{"formula": "Ca2Au2PSb", "sg": "P3m1, no. 156", "case": "(11-20) face, 8.9 Å film", "xc": "HSE06", "ionization potential [eV]": 4.2}
{"formula": "AuCu4In", "sg": "F-43m", "case": "Cd substituting for In, 1 in 4", "xc": "r2SCAN", "lattice constant a [Å]": 6.957, "mean distance from the doped site to its 16 nearest neighbours [Å]": 2.912, "change in volume per atom [%]": -0.187}